{"formula": "rhombohedral CaLa2TiO6", "sg": "R-3, rhombohedral", "xc": "DFT (r2SCAN)", "formation energy [eV per atom]": -3.61}
{"formula": "tetragonal Ga2Te3", "sg": "I41md, tetragonal", "xc": "vdW-DF2", "formation energy [eV per atom]": -0.29, "experiment": "Ga2Te3 (F-43m): formation enthalpy -199 kJ/mol (298 K, calorimetry)"}